ZrS$_{2}$Br$_{2}$ (C2/m) by HSE06+D3 -> mean layer spacing 6.682 Å
Cu2NiZnTe4 (I-42m), Ag substituting for Cu, 1 in 8 by LDA -> electronic density of states near the Fermi level (within about 0.4 eV) 0.712 states/eV per atom